MnZnTe2 in R3m by PBEsol (remark: not the ground state) -> net magnetic moment μ 1.24 Bohr magnetons per atom
ordered Sn0.2Ge0.8S0.4Se0.6 in R3m, -1% biaxial strain in the (10-10) plane by LDA -> cell volume per atom 21.2 Å3/atom
SiGe in I-4m2, on the lattice of SiSn by LDA -> N(E) within ~0.2 eV of EF 0.466 states/eV per atom
CrMn2GaN in P4/mmm, P4/mmm order with 67% unlike pairs by LDA (remark: doubtful) -> net magnetic moment μ 0.44 Bohr magnetons per atom
ordered In0.25Ga0.25Al0.5N in Cm by PBE+D4 -> cell volume per atom 11.9 Å3/atom
CsRbAgInF6 in F-43m by PET-MAD-S 1.6 (machine-learned potential) -> Voigt–Reuss–Hill shear modulus 14.60 GPa, Hill-averaged Young's modulus 39.71 GPa, elastic stiffness constant C11 73.39 GPa, elastic stiffness constant C12 34.33 GPa, elastic stiffness constant C44 12.00 GPa
NbTaC2 in R-3m by r2SCAN -> N(E) within ~0.2 eV of EF 0.327 states/eV per atom, Fermi velocity averaged over the Fermi surface 7.680 10⁵ m/s
LiZr2NiIn in Cmmm, +0.5% biaxial strain in the (001) plane by LDA -> N(E) within ~0.2 eV of EF 0.821 states/eV per atom, strain energy 0.234 meV atom⁻¹, average in-plane normal stress (+ tensile, − compressive) 0.439 GPa
Mg2SnBr6, freestanding sheet, +3% biaxial strain in its plane by PBEsol -> theoretical band gap 2.85 eV
tungsten(IV) telluride, freestanding sheet, +2% biaxial strain in its plane by r2SCAN -> E_vac − E_CBM 4.03 eV
TaVS5 in P2/m by r2SCAN -> N(E) within ~0.4 eV of EF 0.365 states/eV per atom
TiNbCN in P3m1 by PET-OMat-S (machine-learned potential) -> compression modulus 250 GPa
Co2AgCu in P2/m, +1.5% biaxial strain in the (001) plane by PBEsol -> cell volume per atom 12.6 Å3/atom
orthorhombic dibarium silicate in Pnma, -0.75% biaxial strain in the (010) plane by PBEsol (remark: doubtful) -> direction-averaged hole mass mh (harmonic mean) 2.278 m0
ferroelectric lithium metaniobate in R3c by PBE0@PBE -> theoretical band gap 6.14 eV [experiment: optical gap 3.78 eV (single crystal, indirect, non-reduced crystal, optical absorption)]
MnCoPt3Ni3 in P-4m2, -0.75% biaxial strain in the (001) plane by LDA -> ε⊥ (normal to the (001) plane) 0.833 %
ordered K0.5Li0.5S in P3m1 by PBEsol -> mass per unit volume 1.943 g/cm^3, mean nearest-neighbour distance 2.550 Å, a-axis lattice constant 4.578 Å, unit-cell parameter c 10.37 Å, ⟨d⟩ from the K site to its 6 NNs 3.026 Å
MoSn4S10 in P-3m1, at 4 GPa by rVV10 -> a-axis lattice constant 3.611 Å, unit-cell parameter c 27.51 Å, mass per unit volume 4.764 g/cm^3, mean nearest-neighbour distance 2.560 Å, minimum first-shell coordination distance d_min of Sn 2.576 Å, maximum first-shell bond length around tin 2.576 Å
Cd8S5Se3 in Pm, -0.5% uniaxial strain along [001] by LDA -> a-axis lattice constant 6.774 Å, unit-cell edge length b 4.158 Å, unit-cell parameter c 14.31 Å, mass per unit volume 5.340 g/cm^3, mean nearest-neighbour distance 2.517 Å, minimum first-shell coordination distance d_min of Se 2.585 Å
Ag2Cu3NiSn2 in Pm, +2% uniaxial strain along [001] by MACE-MPA-0 (machine-learned potential) -> strain energy 1.610 meV atom⁻¹, uniaxial tensile stress (negative in compression) 1.560 GPa
Ta3V in Cmmm by r2SCAN -> theoretical band gap 0.00 eV
Nb2MoVO8 in Pm, +2% uniaxial strain along [100], other dimensions held by PBEsol -> net magnetic moment μ 0.14 Bohr magnetons per atom
scandium orthotantalate in C2/c by PBE -> total-energy difference E − E_P-4m2 -92.78 meV atom⁻¹
Hf3VC2N2 in R3m by PET-OMAD-S (machine-learned potential) -> minimum optical phonon frequency ω_min at the Γ point (imaginary modes negative) 91.21 cm^-1